Computed values

## clean Ga-adatom GaN(000-1)-(2×2) surface, neutral Ca atom on Ga's site, 1.05 nm² surface cell
HSE06-D3(BJ)//r²SCAN+rVV10 results
remark: r2SCAN+rVV10 missed its lab check; the polar slab has an unscreened field
ΔE_seg(6→adatom), negative = favourable: -4.83 eV
6th-to-2nd-layer segregation energy, negative when segregation is favoured: -3.26 eV
energy change on moving the atom from the sixth to the fourth layer: -0.57 eV